Calculated properties

[r2SCAN+rVV10] H-terminated Si(100)-(2×1) with one H per dimer atom, reaction Si-H* + HfI4 → Si-HfI3* + HI (ligand exchange on a hydrogen-ended surface), A = 1.18 nm² per surface cell (remark: not checked against measurements): E_ads before reaction (negative = bound) = -0.46 eV, energy of reaction between isolated reactants and isolated products = 1.28 eV, reaction energy from separated reactants to adsorbed products, before desorption = 0.94 eV, desorption energy of the gaseous product = 0.34 eV
[ωB97M-V//r2SCAN+rVV10 with a CCSD(T) cluster correction] hydroxylated α-quartz SiO2(0001) with 9.7 geminal silanols per nm², etch step (*O)SiF3 + HF(g) → *OH + SiF4(g) (HF breaking the last Si-O back bond, with a neighbouring group of the surface as the proton's relay; once the site has reacted with 1 HF), surface area of 1.44 nm² per cell (remark: not checked against measurements): E_ads before reaction (negative = bound) = -0.48 eV, E_rxn, isolated reactants to isolated products = -0.23 eV, reaction energy from the separated reactants to the adsorbed products, before desorption = -0.62 eV, product desorption energy = 0.39 eV